Computed values

HSE06 hybrid DFT predicts that an O vacancy near the interface of Al2O3 on As-terminated GaAs(001) (2.5 Å into the amorphous Al2O3 from interface 1, the upper As-terminated (001) face of GaAs against Al2O3, total charge +1, reaction: H in the O vacancy → the vacancy + H on a nearby anion) (remark: one path at one site in one model; the products have a lower arrangement; not checked against measurements) has an E_TS − E_FS of 0.69 eV and an energy of reaction (final minus initial state) of 1.41 eV.

HISS predicts that O vacancy near the amorphous HfO₂/amorphous SiO₂ interface (model 2) (0.3 Å into the amorphous HfO2 from interface 1, total charge 0, reaction: the O vacancy + H2 → 2 H on its cations) (remark: one path at one site in one model; the H2 is bound to the site; may include a change elsewhere in the stack; not checked against measurements) has an E_TS − E_FS of 1.56 eV.

HSE06 hybrid DFT predicts that a •Si≡O_3 centre near the Si(001)/SiO₂ interface (model 2) (2.6 Å into the amorphous SiO2 from interface 1, total charge 0, reaction: Si• + H2O → Si-OH + H) (remark: one path at one site in one model; the bonds that change differ from those named; the products have a lower arrangement; not checked against measurements) has an E_TS − E_FS of 0.97 eV.

ωB97M-V//r2SCAN+rVV10 gives the ligand transfer F* + BCl3 → Cl* + BFCl2, which hands Cl to a top In atom (originally bonded to 6 F) on InF₃ surface with (011̄2) orientation (cell area 1.17 nm²) (remark: r2SCAN+rVV10 missed its lab check on barriers; a lower path may exist; the saddle may be that of another motion) an E_a,rev (from the adsorbed products) of 0.88 eV.

r2SCAN+rVV10 gives the reaction CH3* + H* → CH2* + H2(g) (elimination from an adsorbed fragment; the group's H leaves with the other site's H) at two bonded surface atoms (Si-CH3 and C-H) on otherwise H-terminated 4H-SiC(112̄0) (simulation cell of area 1.07 nm²) (remark: not checked against measurements; the path's product lies well above the lowest) an E_a,rev (from adsorbed products) of 0.40 eV.

RPBE//r2SCAN+rVV10 predicts that the reaction O-H* + Ga(NMe2)3 → O-Ga(NMe2)2* + HNMe2 (first ligand exchange) on hydroxylated α-Al2O3(0001), with 15.3 bridging OH per nm² (1.37 nm² cell) (remark: r2SCAN+rVV10 missed its lab check on barriers; a lower path may exist; other bonds change too) has an E_a,rev (from adsorbed products) of 0.53 eV and a maximum rise in energy from any state to a later one on the full reaction and desorption profile of 1.19 eV.

RPBE//r2SCAN+rVV10 predicts that the reaction Zn(C2H5)2(g) + NH2* → NH(ZnC2H5)* + C2H6(g) (exchange with a surface group; the two bonds swap partners) at a surface Ga atom on otherwise clean GaN(10-10) (a neighbouring N bears H, 1.32 nm² cell) (remark: not checked against measurements; a barrierless path may exist; a higher saddle may lie on the way; the saddle covers only a later part of the step; the saddle covers only part of the step) has an activation energy of the reverse reaction starting from the adsorbed products of 0.61 eV.

rev-vdW-DF2//r2SCAN+rVV10 gives the etch step (*Si)SiF3 + Cl(g) → *Si• + SiClF3(g) (Cl• breaking the last Si-Si back bond; once the site has reacted with 2 F2) on Si(100)-(2×1) surface with every surface dimer terminated by one F per atom (cell area 1.18 nm²) (remark: r2SCAN+rVV10 missed its lab check on barriers; a barrierless path may exist; its electronic state is in doubt; semilocal DFT tends to lower or remove radicals' barriers) an E_a,rev (from the adsorbed products) of 2.62 eV and an effective activation energy E_a,eff (largest uphill climb from any state to a later one, desorption included) of 0.37 eV.

r2SCAN+rVV10 gives the etch step (*O)3Si(OH) + HF(g) + NH3(g) → (*O)3SiF + H2O(g) + NH3(g) (HF replacing OH, with NH3 as the proton's relay) on α-quartz SiO2(10-10) with 7.6 vicinal silanols per nm² (1.31 nm² cell) (remark: this method missed its lab check on barriers; a higher saddle may lie on the way; the saddle covers only a later part of the step; the saddle covers only part of the step) a reverse barrier height measured from the adsorbed product state of 0.59 eV.

HISS predicts that an O vacancy near the interface of SiO2 on the polar faces of 4H-SiC (5.2 Å into the amorphous SiO2 from interface 1, the Si face, (0001), of 4H-SiC against SiO2, total charge 0, reaction: Si-Si + a free H atom → Si• + H-Si, or a bridge of H) (remark: one path at one site in one model; more than one step, with one saddle converged; not checked against measurements) has an E_TS − E_FS of 2.22 eV.

r2SCAN+rVV10 gives the etch step (*N)2(*NH)Si(NH2) + HF(g) + HF(g) → (*N)2SiF(NH2)···*NH2 + HF(g) (HF adding across the Si-N back bond (to *NH), with a second HF as the proton's relay) on amorphous Si3N4 with 4.3 NH2 and 4.3 NH per nm² (at the Si that starts bonded to N at 1.71, N at 1.71, N at 1.81 and N at 1.85 Å, 1.16 nm² cell) (remark: this method missed its lab check on barriers; a higher saddle may lie on the way; its edge-sharing tetrahedra may be unusually reactive; one patch of a glass that a learned potential made; one site of one small amorphous model; other bonds change too; the saddle covers only a later part of the step; the saddle covers only part of the step; the surface is metastable, as it has a lower form) a reverse barrier height measured from the adsorbed product state of 2.55 eV.

RPBE//r2SCAN+rVV10 predicts that the reaction CH3* + H* → CH4(g) (recombinative desorption) at two bonded surface atoms (In-CH3 and N-H) on otherwise clean InN(112̄0) surface (surface supercell of 1.40 nm²) (remark: r2SCAN+rVV10 missed its lab check on barriers; a higher saddle may lie on the way; the saddle covers only a later part of the step; the saddle covers only part of the step; the surface rearranged as it relaxed) has an activation energy of the reverse reaction starting from the adsorbed products of 1.01 eV.

HISS predicts that an As dangling bond (backed by one As, one Ga and one In) near the interface of Al2O3 on As-terminated In0.5Ga0.5As(001) (1.3 Å into the In0.5Ga0.5As from interface 1, the upper As-terminated (001) face of In0.5Ga0.5As against Al2O3, total charge -1, reaction: As-H → bare As + H in a nearby bond) (remark: one path at one site in one model; the bonds that change differ from those named; an end point may not be fully relaxed; may include a change elsewhere in the stack; more than one step, with one saddle converged; the path dips below its end; not checked against measurements) has an E_TS − E_FS of 0.62 eV.

RPBE//r2SCAN+rVV10 gives the reaction As(CH3)3(g) → As(CH3)2* + CH3* (dissociative adsorption; As(CH3)2 goes to the Sb atom and CH3 to the Ga atom) at two bonded surface atoms (bare Ga and bare Sb) on clean GaSb(110) (1.58 nm² cell) (remark: r2SCAN+rVV10 missed its lab check on barriers; a lower path may exist; one fragment hasn't reached its own site; other bonds change too) an energy barrier of the reverse step of 0.03 eV.

rev-vdW-DF2//r2SCAN+rVV10 gives the etch step *InBr + Br2(g) → *InBr-Br + Br (on 1 As), where Br is shared with In (Br2 splitting its Br-Br bond; once the site has reacted with 1 Br2) on bare InAs(110) (1.57 nm² cell) (remark: not checked against measurements; a barrierless path may exist; a higher saddle may lie on the way; a lower path may exist; other bonds change too; the product isn't quite the equation's; the saddle covers only a later part of the step; the saddle covers only part of the step) an E_b,rev of 0.03 eV.

RPBE predicts that a Ga dangling bond (backed by three N) near the interface of Si3N4 on the polar faces of Al0.25Ga0.75N (0.6 Å into the Al0.25Ga0.75N from interface 1, the metal face, (0001), of Al0.25Ga0.75N against Si3N4, total charge 0, reaction: Ga-H → bare Ga + H on a nearby anion) (remark: one path at one site in one model; a route with other bond changes is lower; the products have a lower arrangement; not checked against measurements) has an E_TS − E_FS of 1.00 eV.

RPBE//r2SCAN+rVV10 predicts that the reaction SiCl4(g) → SiCl3* + Cl* (dissociative adsorption) at the two atoms of one dimer (bare Ge and bare Ge) on otherwise H-passivated Ge(001)-2×1 surface (surface supercell of 2.56 nm²) (remark: r2SCAN+rVV10 missed its lab check on barriers) has a reverse reaction barrier, largest minimum-to-saddle-point rise of 1.58 eV.

HSE06 hybrid DFT predicts that the •Ga≡N3 defect near the interface of SiO₂ on polar-face Al₀.₂₅Ga₀.₇₅N (0.6 Å into the Al0.25Ga0.75N from interface 1, the metal face, (0001), of Al0.25Ga0.75N against SiO2, total charge 0, reaction: among the atoms of Ga-H + HF, a step that breaks Ga-H and F-H and forms Al-F and H-H) (remark: one path at one site in one model; a more direct path may be much lower; an end point may not be fully relaxed; not checked against measurements) has an E_TS − E_FS of 0.65 eV.

RPBE//r2SCAN+rVV10 gives the etch step CF4(g) → CF3 (on 1 O and 1 Ti) + F (on 1 Ti), with the surface's Ti-O parted (CF4 breaking its C-F bond) on bare TiO₂ anatase (001) (cell area 1.28 nm²) (remark: not checked against measurements; a higher saddle may lie on the way; the saddle covers only a later part of the step; the saddle covers only part of the step; the surface is metastable, as it has a lower form) an E_b,rev of 3.68 eV.

RPBE//r2SCAN+rVV10 predicts that the reaction Si2H5* → SiH(SiH3)* + H* (decomposition of an adsorbed fragment; the group's H moves to a surface Si atom that is three or more bonds from its site, and its Si atom bonds to a surface Si atom that is bonded to its site) at the two atoms of one dimer (Si-Si2H5 and Si-H) on Si₀.₅Ge₀.₅(001)-(2×1) at the Si in-plane lattice parameter (ε = −2.0%), otherwise clean (surface supercell of 2.36 nm²) (remark: r2SCAN+rVV10 missed its lab check on barriers; a lower path may exist; a spin crossing wasn't calculated; a state with two lone dangling bonds may have a lower, spin-polarized form; a structure isn't fully relaxed; one random arrangement of the alloy) has a reverse reaction barrier, largest minimum-to-saddle-point rise of 0.53 eV.

HISS gives an O3≡Si• dangling bond near the SiO₂/Si₀.₇₅Ge₀.₂₅(001) interface, with the Si₀.₇₅Ge₀.₂₅ pseudomorphically strained to Si (3.6 Å into the amorphous SiO2 from interface 2, total charge 0, reaction: Si-H + H2S → Si-SH + H2) (remark: one path at one site in one model; the products have a lower arrangement; not checked against measurements) an E_TS − E_FS of 2.16 eV and an energy of reaction (final minus initial state) of -0.13 eV.

r2SCAN meta-GGA predicts that a Si dangling bond (backed by one Ge, one O and one Si) near the interface of HfO2/SiO2 on Si0.5Ge0.5(001) strained to Si (0.7 Å into the Si0.5Ge0.5 from interface 1, the upper (001) face of Si0.5Ge0.5 against SiO2, total charge +1, reaction: Si-H → bare Si + H in a nearby bond) (remark: one path at one site in one model; the same calculation in HSE06 missed its lab check) has an E_TS − E_FS of 0.79 eV.

HISS predicts that a Ga dangling bond (backed by two Sb and one O) near the interface of Al2O3 on Ga-terminated GaSb(001) (0.2 Å into the GaSb from interface 1, the upper cation-terminated (001) face of GaSb against Al2O3, total charge 0, reaction: Ga• + HF → Ga-F + H) (remark: one path at one site in one model; the released atom ends up bonded, not free; an end point may not be fully relaxed; the climb out of an intermediate well exceeds this barrier; more than one step, with one saddle converged; the products have a lower arrangement; not checked against measurements) has an E_TS − E_FS of 1.08 eV.